We ran HSE06 (partly with r²SCAN force constants) + T-matrix and Boltzmann transport on interstitial Li in rutile SnO2 (P42/mnm) (charge +1, no free-carrier scattering, averaged over directions) (remark: the same calculation in r2SCAN missed its lab check on dopants that give free carriers; the defect's scattering is probably a little low) and found that its phonon thermal conductivity at room temperature and a defect density of 1 × 10¹⁷ cm⁻³ is 47.7 W m⁻¹ K⁻¹, its κ_L at room temperature with 1 × 10¹⁸ defects/cm³ is 47.6 W m⁻¹ K⁻¹, its lattice thermal conductivity at room temperature for a defect concentration of 1 × 10¹⁹ cm⁻³ is 46.8 W m⁻¹ K⁻¹, its lattice thermal conductivity (LTC) with 1 × 10^20 defects/cm^3 at room temperature is 40.6 W m⁻¹ K⁻¹ and its lattice thermal conductivity κ_L (300 K, 1e21 defects/cm³) is 23.9 W m⁻¹ K⁻¹. When a substitutional Sn impurity at the Hf site adjacent to a substitutional Ti impurity at the Hf site (Sn_Hf–Ti_Hf) in monoclinic HfO2 (charge +1, spin 1/2, about C1 symmetry, nucleus: O with 1 Sn at 2.03 Å and 2 Hf at 2.07 to 2.18 Å, 2.8 Å from the atom with the most spin) is calculated with r²SCAN on HSE06 geometries, the ¹⁷O quadrupole coupling constant is -3.78 MHz and the spin-up minus spin-down electron count in the atom's Voronoi cell is 0.039 electrons.